DFT results

Compound & Case & Method & Remark & Result \\
\hline
Ge(111), with one F on each top Ge atom & etch step (*Ge)3GeF + Cl2(g) → (*Ge)2GeClF + *GeCl (Cl2 breaking the Ge-Ge back bond), 1.25 nm² cell & r2SCAN+rVV10 & a ligand bridges two atoms, which the equation doesn't show; other bonds change too & ZPVE correction to ΔE$_{rxn}$ (product relative to separated reactants) 0.02 eV \\
Si$_3$N$_4$ (amorphous, surface NH$_2$: 4.3 nm⁻², surface NH: 4.3 nm⁻²) & etch step (*N)SiF3 + HCl(g) → *NH + SiClF3(g) (HCl breaking the last Si-N back bond; once the site has reacted with 2 HF; the site also has a dative bond to *NH2), at the Si that starts bonded to F at 1.61, F at 1.61, F at 1.63, N at 1.73 and N at 2.15 Å, whose 1.73 Å bond breaks, 1.16 nm² cell & r2SCAN+rVV10 & its edge-sharing tetrahedra may be unusually reactive; one patch of a glass that a learned potential made; one site of one small amorphous model; the surface is metastable, as it has a lower form & ΔE$_{ZPE}$ (separated reactants → separated products) 0.09 eV \\
amorphous Ta2O5 with 4.7 OH per nm² & reaction O-H* + O-Ti(NMe2)3* → (O)2Ti(NMe2)2* + HNMe2 (later ligand exchange; following O-H* + Ti(NMe2)4 → O-Ti(NMe2)3* + HNMe2; the grafted Ti is bonded to two O and one OH of the surface), 1.27 nm² cell & r2SCAN+rVV10 & one patch of a glass that a learned potential made & ZPE correction to the reaction energy, with separated products as the final state 0.02 eV \\
a-InGaZnO$_4$ & reaction In-O + HBr → In-Br + H-O of one molecule with one In-O bond, at one 2.2 Å bond picked as typical, with the attacked In bonded to 5 O, and the leaving O to 2 Zn and 2 In at angles of 103°, 104° and 105° to the bond & r2SCAN+rVV10 & a learned potential made the glass; other bonds change too; the molecule falls apart with no barrier & ΔE$_{ZPE}$ for the reaction (starting from the free gas and the empty glass) 0.17 eV \\
a-CaMgSi$_2$O$_6$ & reaction Ca-O + HF → Ca-F + H-O of one molecule with one Ca-O bond, at one 2.26 Å bond picked as typical, with the attacked Ca bonded to 6 O, and the leaving O to 1 Si and 3 Ca at angles of 90°, 117° and 127° to the bond & r2SCAN+rVV10 & a learned potential made the glass; other bonds change too; the molecule falls apart with no barrier; the attacked bond doesn't fully break; includes a lasting rearrangement of the glass & ΔE$_{ZPE}$ for the reaction (starting from the free gas and the empty glass) 0.10 eV \\
bare RuO$_2$(110) surface & reaction AlMe3 → AlMe2* + Me* (dissociative adsorption), 1.18 nm² cell & r2SCAN+rVV10 & r2SCAN+rVV10's magnetism here may be an artefact & ZPE(product) − ZPE(separated reactants) 0.05 eV \\
a-SnO$_2$ & reaction Sn-O + CH3OH → Sn-OCH3 + H-O of one molecule with one Sn-O bond, at one 2.11 Å bond picked as typical, with the attacked Sn bonded to 6 O, and the leaving O to 3 Sn at angles of 104° and 104° to the bond & r2SCAN+rVV10 & a learned potential made the glass; other bonds change too; the molecule falls apart with no barrier; includes a lasting rearrangement of the glass & ΔE$_{ZPE}$ for the reaction (starting from the free gas and the empty glass) 0.13 eV \\
MgF$_2$ (110) & ligand transfer F* + AlCl2(CH3) → Cl* + AlFCl(CH3), which hands Cl to a top Mg atom (originally bonded to 5 F), 1.58 nm² cell & r2SCAN+rVV10 & the ligand ends on another atom & ZPVE correction to ΔE$_{rxn}$ (separated products relative to separated reactants) 0.00 eV \\